Simulation summary

compound, space group, case, functional, remark, result
chalcopyrite silver indium diselenide, -, holes, HSE06+SOC, -, thermopower S with 1e+18 carriers/cm³ at 900 K 614 μV K⁻¹; thermopower S with 1e+19 carriers/cm³ at 900 K 467 μV K⁻¹; thermopower S with 1e+20 carriers/cm³ at 900 K 281 μV K⁻¹; thermopower S with 1e+21 carriers/cm³ at 900 K 131 μV K⁻¹
SrHf(AsO4)2, C2/m, electrons, r2SCAN+SOC, -, thermopower S with 1e+18 carriers/cm³ at 900 K -684 μV K⁻¹; thermopower S with 1e+19 carriers/cm³ at 900 K -486 μV K⁻¹; thermopower S with 1e+20 carriers/cm³ at 900 K -288 μV K⁻¹; thermopower S with 1e+21 carriers/cm³ at 900 K -103 μV K⁻¹
Au3SnP7, P21/m, electrons, HSE06+SOC, -, thermopower S with 1e+18 carriers/cm³ at 900 K -99 μV K⁻¹; thermopower S with 1e+19 carriers/cm³ at 900 K -272 μV K⁻¹; thermopower S with 1e+20 carriers/cm³ at 900 K -177 μV K⁻¹; thermopower S with 1e+21 carriers/cm³ at 900 K -84 μV K⁻¹
ordered SnTe0.25S0.75, Pm, holes, HSE06+SOC, -, thermopower S with 1e+18 carriers/cm³ at 900 K 189 μV K⁻¹; thermopower S with 1e+19 carriers/cm³ at 900 K 343 μV K⁻¹; thermopower S with 1e+20 carriers/cm³ at 900 K 164 μV K⁻¹
Li2VO2(PO4), Pna21, electrons as charge carriers, r2SCAN+SOC, "The electrons are so heavy that they may hop rather than move in bands, which the calculation assumes", thermopower S with 1e+18 carriers/cm³ at 900 K -827 μV K⁻¹; thermopower S with 1e+19 carriers/cm³ at 900 K -629 μV K⁻¹; thermopower S with 1e+20 carriers/cm³ at 900 K -430 μV K⁻¹; thermopower S with 1e+21 carriers/cm³ at 900 K -230 μV K⁻¹
antiperovskite Sr3SnO, Pm-3m, holes, HSE06+SOC, -, thermopower S with 1e+18 carriers/cm³ at 900 K 10 μV K⁻¹; thermopower S with 1e+19 carriers/cm³ at 900 K 65 μV K⁻¹; thermopower S with 1e+20 carriers/cm³ at 900 K 110 μV K⁻¹
Cd3BeO4, Pmn21, electrons as charge carriers, HSE06+SOC, -, thermopower S with 1e+18 carriers/cm³ at 900 K -464 μV K⁻¹; thermopower S with 1e+19 carriers/cm³ at 900 K -270 μV K⁻¹; thermopower S with 1e+20 carriers/cm³ at 900 K -107 μV K⁻¹
beta-magnesium molybdate, -, electrons as charge carriers, HSE06+SOC, -, thermopower S with 1e+18 carriers/cm³ at 900 K -805 μV K⁻¹; thermopower S with 1e+19 carriers/cm³ at 900 K -607 μV K⁻¹; thermopower S with 1e+20 carriers/cm³ at 900 K -409 μV K⁻¹; thermopower S with 1e+21 carriers/cm³ at 900 K -215 μV K⁻¹
LaYO2Se, P21/m, electrons as charge carriers, HSE06+SOC, -, thermopower S with 1e+18 carriers/cm³ at 900 K -690 μV K⁻¹; thermopower S with 1e+19 carriers/cm³ at 900 K -492 μV K⁻¹; thermopower S with 1e+20 carriers/cm³ at 900 K -298 μV K⁻¹; thermopower S with 1e+21 carriers/cm³ at 900 K -132 μV K⁻¹
PbFCl-type strontium fluoride chloride, -, electrons as charge carriers, r2SCAN+SOC, -, thermopower S with 1e+18 carriers/cm³ at 900 K -566 μV K⁻¹; thermopower S with 1e+19 carriers/cm³ at 900 K -368 μV K⁻¹; thermopower S with 1e+20 carriers/cm³ at 900 K -182 μV K⁻¹
PdSe (palladium(II) selenide), P42/m, holes, r2SCAN+SOC, "The undoped crystal's own electrons and holes change the coefficient by 10 μV/K or more up to 10²⁰ per cm³ at 300 K, up to 10²¹ at 600 K and up to 10²¹ at 900 K, and the second set's often at heavier doping and lower temperature too. Those values, of which some even have their sign reversed, hang on the overlap, and on giving electrons and holes the same relaxation time. r2SCAN can close a real gap. HSE06 gives these bands a gap of 0.29 eV", thermopower S with 1e+18 carriers/cm³ at 900 K -38 μV K⁻¹; thermopower S with 1e+19 carriers/cm³ at 900 K -36 μV K⁻¹; thermopower S with 1e+20 carriers/cm³ at 900 K -15 μV K⁻¹; thermopower S with 1e+21 carriers/cm³ at 900 K 87 μV K⁻¹
LaYO3 (lanthanum yttrium oxide), P21/m, electrons as charge carriers, r2SCAN+SOC, -, thermopower S with 1e+18 carriers/cm³ at 900 K -584 μV K⁻¹; thermopower S with 1e+19 carriers/cm³ at 900 K -387 μV K⁻¹; thermopower S with 1e+20 carriers/cm³ at 900 K -198 μV K⁻¹; thermopower S with 1e+21 carriers/cm³ at 900 K -58 μV K⁻¹